{"formula": "cubic LuNi", "sg": "Pm-3m", "case": "elements: metals", "xc": "r²SCAN", "energy of the cheapest swap of two unlike atoms [eV]": 2.73}
{"formula": "cubic Sc3ZnN", "sg": "Pm-3m", "case": "elements: metals", "xc": "r²SCAN", "energy of the cheapest swap of two unlike atoms [eV]": 4.38}